{"formula": "α-cristobalite SiO2(101) with 4.9 single silanols per nm², after adding 2.5 HCl per nm²", "case": "one impact of a neutral 50 eV Ar atom, incident along the normal, on a line that passes 1.64 Å from O 0.3 Å below the top and 1.97 Å from H at the top, slab at 0 K", "xc": "r²SCAN molecular dynamics", "remark": "one trajectory, not a mean", "kinetic energy of the remaining atoms at the end of the simulation (467 fs) [eV]": 6.88, "potential energy change at the end of the simulation (467 fs) [eV]": 16.07, "energy lost to the surrounding solid (modeled as damping) by the end of the simulation at 467 fs [eV]": 27.57}